formula & symmetry & functional & remark & energy of mixing from Zr2C and Ta2C in the P-3m1 structure [meV/atom] \\
\hline
ZrTa7C4 & P3m1 & r²SCAN & doubtful & 15.26 \\